{"compound": "clean m-HfO2(-111)", "system": "F atom (in F4Ta; bonded to Ta, and to Hf of the surface; F-Ta 2.13 Å, F-surface Hf 2.08 Å) of reacted TaF5 (split into F4Ta (on Hf and O) and F (on Hf)), surface coverage 0.76 nm⁻²", "method": "r2SCAN ΔSCF on r2SCAN+rVV10 geometries", "remark": "not checked against measurements; other products may be lower", "core-level F 1s binding-energy shift (relative to F bonded to Ta in gaseous TaF5, a mean over 5 such atoms) [eV]": -2.76, "initial-state part of the F 1s shift (relative to F bonded to Ta in gaseous TaF5, a mean over 5 such atoms) [eV]": -1.23, "final-state (screening) part of the F 1s shift (relative to F bonded to Ta in gaseous TaF5, a mean over 5 such atoms) [eV]": -1.53}
{"compound": "low-cristobalite SiO2 (101) facet terminated by single silanols at 4.9/nm²", "system": "F atom (in F4H3N2W; bonded to W) of the adsorbed product of the step O-WF5* + N2H4 → O-WF4(NHNH2)* + HF (earlier: WF6 binds at O-H and loses F as HF), surface coverage 0.61 nm⁻²", "method": "r2SCAN ΔSCF on r2SCAN+rVV10 geometries", "remark": "not checked against measurements; the product may have lower forms; less sure, as electrons probably drifted into a level that the hole pulls down", "core-level F 1s binding-energy shift (relative to F bonded to W in gaseous WF6) [eV]": -2.20, "final-state (screening) part of the F 1s shift (relative to F bonded to W in gaseous WF6) [eV]": -0.91}